DFT-PBEsol gives Cd_Nb (site 2 of 2) in monoclinic niobium(IV) telluride (C2/m) (1 in every 9 substituted) a density of states within about 0.4 eV of the Fermi level of 0.440 states/eV per atom. evGW0@r2SCAN predicts that N substituting for Se in AgIn5S4Se4 (P-42m) (1 in 8) (remark: doubtful: the step to a band edge, which was taken from another method's bands, may not hold here) has a calculated widest gap near the Fermi level of 0.860 eV and a calculated gap between filled and empty levels of 0.860 eV.